First-principles data

YH₂Cl [Cmcm, orthorhombic]
functional: derived from G0W0 with the Bethe-Salpeter equation (from r2SCAN)
calculated mismatch between the optical gap and 4.4 eV: 0.45 eV

MgP2H4 [P-4m2]
functional: derived from G0W0 with the Bethe-Salpeter equation (from r2SCAN)
calculated mismatch between the optical gap and 4.4 eV: 0.24 eV

calcium hydride bromide [P4/nmm, tetragonal]
functional: derived from G0W0 with the Bethe-Salpeter equation (from r2SCAN)
calculated mismatch between the optical gap and 4.4 eV: 1.72 eV